Compound	Space group	Method	Mean electron mass [m_e]
ordered Mg0.5Zn0.5Se	P3m1, #156	DFT-LDA	0.12